WC predicts that Ta2ZrTiSi4 in Pm, monoclinic (with the lattice vectors of Hf2ZrTiSi4) has a density of states N(E) averaged over approximately E_F ± 0.2 eV of 0.528 states/eV per atom.
DFT-PBEsol gives NiZn7 in Fm-3m, cubic ((111) biaxial strain, ε = -2.4%) a density of states N(E) averaged over approximately E_F ± 0.2 eV of 0.277 states/eV per atom, a strain energy E_s of 11.45 meV per atom and an avg. in-plane stress (+ = tension) of -5.494 GPa.
DFT-PBEsol gives Au3Al in Immm, orthorhombic a density of states N(E) averaged over approximately E_F ± 0.2 eV of 0.232 states/eV per atom and a mean carrier speed at the Fermi energy of 9.504 10⁵ m/s.
rVV10 predicts that Pu4BiP3 in Pm-3m, cubic has a density of states N(E) averaged over approximately E_F ± 0.2 eV of 2.375 states/eV per atom, a spin polarisation of the electronic states near the Fermi level of 99.29 % and a max. atomic spin moment m_s of 4.785 μ_B.
DFT-PBEsol predicts that ZrTa4Mo in Amm2 (+1.5% biaxial strain in the (010) plane) has a density of states N(E) averaged over approximately E_F ± 0.2 eV of 1.317 states/eV per atom, a strain energy E_s of 5.469 meV per atom and an avg. in-plane stress (+ = tension) of 3.119 GPa.
DFT-PBEsol gives ErTi2Ga4 in I4/mmm (+0.5% biaxial strain in the (001) plane) (remark: doubtful) a density of states N(E) averaged over approximately E_F ± 0.2 eV of 1.635 states/eV per atom, a spin polarisation of the electronic states near the Fermi level of -49.89 % and a strain energy E_s of 1.454 meV per atom.
DFT-HSE06 predicts that YCo2B2 in Fddd (on the lattice of YIr2B2) has a density of states N(E) averaged over approximately E_F ± 0.2 eV of 0.322 states/eV per atom.
DFT-HSE06 predicts that MnRu2Co3 in C2/m, monoclinic has a density of states N(E) averaged over approximately E_F ± 0.2 eV of 0.442 states/eV per atom, a spin polarisation of the electronic states near the Fermi level of -2.47 % and a max. atomic spin moment m_s of 3.610 μ_B.
DFT-r2SCAN predicts that YZnGa in Imm2, orthorhombic (-3% strain applied along the [001] axis) has a density of states N(E) averaged over approximately E_F ± 0.2 eV of 0.564 states/eV per atom.
DFT-PBEsol predicts that UFe4C4 in I4/m, tetragonal (remark: doubtful) has a density of states N(E) averaged over approximately E_F ± 0.2 eV of 0.979 states/eV per atom.
DFT (LDA) gives MgZrHg in P4/nmm, tetragonal (with the lattice vectors of MgZrZn) a density of states N(E) averaged over approximately E_F ± 0.2 eV of 0.506 states/eV per atom.
vdW-DF predicts that NbVSe4 in Pm, monoclinic (with the lattice vectors of NbMoSe4) has a density of states N(E) averaged over approximately E_F ± 0.2 eV of 0.281 states/eV per atom, a spin polarisation of the electronic states near the Fermi level of -73.75 % and a max. atomic spin moment m_s of 1.584 μ_B.
vdW-DF3-opt1 predicts that Hf4Ru5Li in P4/mmm, tetragonal (remark: doubtful: the average over energy may be far from the value at the Fermi level itself, and can even change the other way) has a density of states N(E) averaged over approximately E_F ± 0.2 eV of 0.633 states/eV per atom.
DFT-PBEsol gives PuRu in Pm-3m (+1.6% uniaxial strain along [110]) (remark: doubtful) a density of states N(E) averaged over approximately E_F ± 0.2 eV of 2.452 states/eV per atom, a mean carrier speed at the Fermi energy of 1.689 10⁵ m/s, a spin polarisation of the electronic states near the Fermi level of 79.57 %, a max. atomic spin moment m_s of 4.427 μ_B, a strain energy E_s of -0.018 meV per atom and a uniaxial stress (tension positive) of 0.247 GPa.
MGGAC gives NiRu3Co2 in Amm2 a density of states N(E) averaged over approximately E_F ± 0.2 eV of 1.068 states/eV per atom, a spin polarisation of the electronic states near the Fermi level of -2.66 % and a max. atomic spin moment m_s of 1.908 μ_B.
OFR2 gives Sb2Te3 in R-3m (+0.75% biaxial strain in the (10-10) plane) a density of states N(E) averaged over approximately E_F ± 0.2 eV of 0.278 states/eV per atom.
DFT-r2SCAN predicts that Si5Ge3C2 in Cm, monoclinic (P = 6 GPa) has a density of states N(E) averaged over approximately E_F ± 0.2 eV of 0.060 states/eV per atom.
DFT-PBEsol predicts that MgCuZn2Se4 in I-42m, tetragonal (-1% strain applied along the [100] axis) (remark: doubtful: the average over energy may be far from the value at the Fermi level itself, and can even change the other way) has a density of states N(E) averaged over approximately E_F ± 0.2 eV of 0.610 states/eV per atom.
r2SCAN+D3(BJ) gives 1T-NbS2 a density of states N(E) averaged over approximately E_F ± 0.2 eV of 0.606 states/eV per atom, a mean carrier speed at the Fermi energy of 4.475 10⁵ m/s, a modulus of rigidity (Hill average) of 33.34 GPa, a VRH Young's modulus of 81.09 GPa, an energy per atom referenced to the R3m structure of 25.70 meV per atom and a ν (Hill average) of 0.216.
DFT-HSE06 predicts that Pb4SiC5 in R3m has a density of states N(E) averaged over approximately E_F ± 0.2 eV of 0.281 states/eV per atom.
DFT (LDA) gives MoP2 in C2/m (+1.2% uniaxial strain along [001]) a density of states N(E) averaged over approximately E_F ± 0.2 eV of 0.209 states/eV per atom, a strain energy E_s of 2.004 meV per atom and a uniaxial stress (tension positive) of 3.912 GPa.
optB88-vdW predicts that MoPtSi in Cmmm has a density of states N(E) averaged over approximately E_F ± 0.2 eV of 0.600 states/eV per atom.
DFT-PBEsol predicts that CaIn2Sb in P4/mmm, tetragonal has a density of states N(E) averaged over approximately E_F ± 0.2 eV of 0.440 states/eV per atom.
rMS-RPBEl gives Ag5Al4 in Immm (+2.4% biaxial strain in the (010) plane) a density of states N(E) averaged over approximately E_F ± 0.2 eV of 0.347 states/eV per atom.